Ti3HfSi2Ge2 in #6, +0.5% uniaxial strain along [001] by PET-MAD-S 1.6 (machine-learned potential) -> strain energy Es 0.202 meV/atom, uniaxial tensile stress (negative in compression) 0.800 GPa
BiGaS in #12, +1% biaxial strain in the (100) plane, other dimensions held by r²SCAN+D3(BJ) -> strain energy Es 0.942 meV/atom, average of the two in-plane principal stresses (tension taken as positive) 0.664 GPa
Ru2IrO6 in P-3m1, -0.8% biaxial strain in the (0001) plane by MACE-MPA-0 (machine-learned potential) -> strain energy Es 1.477 meV/atom, average of the two in-plane principal stresses (tension taken as positive) -3.042 GPa
Ga4CuIr3La2 in #115, -2% biaxial strain in the (110) plane by DFT-PBEsol (remark: doubtful) -> strain energy Es 3.342 meV/atom
MoW4TaAs6 in #156, +0.8% uniaxial strain along [0001] by SevenNet-0 (machine-learned potential) -> strain energy Es 0.772 meV/atom, uniaxial tensile stress (negative in compression) 1.781 GPa
ReSTe in #216, +1.5% uniaxial strain along [110] by DFT-PBEsol -> strain energy Es 1.667 meV/atom, uniaxial tensile stress (negative in compression) 1.596 GPa
TiBr2Cl in #38, -0.5% biaxial strain in the (100) plane by r²SCAN+D3(BJ) -> strain energy Es 0.310 meV/atom, average of the two in-plane principal stresses (tension taken as positive) -0.166 GPa
V2IrRh in Cmmm, +1.8% shear strain between [100] and [001] by PET-MAD-S 1.6 (machine-learned potential) -> strain energy Es 1.176 meV/atom, shear stress 1.541 GPa
AgScCa2S4 in #10, +2.4% uniaxial strain along [100], other dimensions held by MACE-MPA-0 (machine-learned potential) -> strain energy Es 3.749 meV/atom, uniaxial tensile stress (negative in compression) 2.304 GPa
Pt3CuAu2La2 in #8, -1.2% biaxial strain in the (001) plane by DFT-PBEsol -> strain energy Es 2.678 meV/atom, average of the two in-plane principal stresses (tension taken as positive) -1.741 GPa
alpha-Li3N, +1% biaxial strain in the (0001) plane by DFT (LDA) -> strain energy Es 1.182 meV/atom, average of the two in-plane principal stresses (tension taken as positive) 1.682 GPa
GaNiTa in #63, -3% biaxial strain in the (010) plane, other dimensions held by MACE-MPA-0 (machine-learned potential) -> strain energy Es 33.63 meV/atom, average of the two in-plane principal stresses (tension taken as positive) -13.44 GPa
Sr2CuO2Cl2 in I4/mmm, +3% uniaxial strain along [110] by PET-OMat-S (machine-learned potential) -> strain energy Es 6.369 meV/atom, uniaxial tensile stress (negative in compression) 3.677 GPa
Cu3Pt2Co2 in #12, +0.75% biaxial strain in the (001) plane by MACE-MPA-0 (machine-learned potential) -> strain energy Es 1.287 meV/atom, average of the two in-plane principal stresses (tension taken as positive) 2.102 GPa
HfCdF6 in #123, -2.25% biaxial strain in the (001) plane, other dimensions held by SevenNet-0+D3(BJ) (machine-learned potential) -> strain energy Es 14.97 meV/atom, average of the two in-plane principal stresses (tension taken as positive) -5.390 GPa
ordered Ge0.125Si0.875 in #8, +0.8% biaxial strain in the (010) plane by Tersoff (force field) -> strain energy Es 1.555 meV/atom, average of the two in-plane principal stresses (tension taken as positive) 1.521 GPa
CuNiLaSi2 in #129, +1.5% biaxial strain in the (001) plane by SevenNet-0 (machine-learned potential) -> strain energy Es 2.859 meV/atom, average of the two in-plane principal stresses (tension taken as positive) 1.815 GPa
Ga4NP3 in #156, +2% uniaxial strain along [1-100] by MACE-MPA-0 (machine-learned potential) -> strain energy Es 2.082 meV/atom, uniaxial tensile stress (negative in compression) 1.731 GPa
Sn2Te3 in #166, +1.2% biaxial strain in the (0001) plane by rev-vdW-DF2 (remark: doubtful) -> strain energy Es 0.972 meV/atom
rhombohedral perovskite AlBiO3, +2% biaxial strain in the (10-10) plane, other dimensions held by DFT-HSE06 (remark: doubtful: two programs disagree under PBEsol) -> strain energy Es 6.705 meV/atom
Ga7InTe3Se5 in #156, +3% biaxial strain in the (0001) plane by r²SCAN+D3(BJ) -> strain energy Es 14.29 meV/atom, average of the two in-plane principal stresses (tension taken as positive) 2.760 GPa
Ga2Te5 in #87, +2.25% shear strain between [001] and [100] by PET-OMat-S (machine-learned potential) -> strain energy Es 0.872 meV/atom, shear stress 0.368 GPa
Ru4RhHf5 in #123, +1% biaxial strain in the (001) plane by PET-OMat-S (machine-learned potential) -> strain energy Es 3.888 meV/atom, average of the two in-plane principal stresses (tension taken as positive) 3.631 GPa
GaCr3C2 in #194, +1% uniaxial strain along [11-20], other dimensions held by PET-OMat-S (machine-learned potential) -> strain energy Es 1.009 meV/atom, uniaxial tensile stress (negative in compression) 3.055 GPa
Zn2Au2Ba3P4 in #164, -3% biaxial strain in the (0001) plane by optPBE-vdW (remark: doubtful) -> strain energy Es 16.72 meV/atom
Ag9Cu3Sn4 in Pm, -4.5% biaxial strain in the (010) plane by SevenNet-0 (machine-learned potential) -> strain energy Es 18.09 meV/atom, average of the two in-plane principal stresses (tension taken as positive) -4.185 GPa
AlCu2Sr2 in #166, +2.4% biaxial strain in the (0001) plane by PET-OMat-S (machine-learned potential) -> strain energy Es 10.41 meV/atom, average of the two in-plane principal stresses (tension taken as positive) 2.188 GPa
GaMn6Ge in #123, +2% biaxial strain in the (100) plane by HSEsol (remark: doubtful) -> strain energy Es 5.106 meV/atom, average of the two in-plane principal stresses (tension taken as positive) 2.505 GPa
RuNb7 in #229, +4.5% uniaxial strain along [001], other dimensions held by MACE-MPA-0 (machine-learned potential) -> strain energy Es 33.38 meV/atom, uniaxial tensile stress (negative in compression) 12.92 GPa
Cs2HI in P4/mbm, +1% biaxial strain in the (001) plane, other dimensions held by PET-OMAD-S+D3(BJ) (machine-learned potential) -> strain energy Es 0.643 meV/atom, average of the two in-plane principal stresses (tension taken as positive) 0.271 GPa
awaruite (FeNi3), +1.5% biaxial strain in the (111) plane by EAM (force field) -> strain energy Es 8.696 meV/atom, average of the two in-plane principal stresses (tension taken as positive) 8.196 GPa
altaite (PbTe), +2.4% shear strain between [110] and [001] by DFT-PBEsol -> strain energy Es 0.882 meV/atom, shear stress 0.355 GPa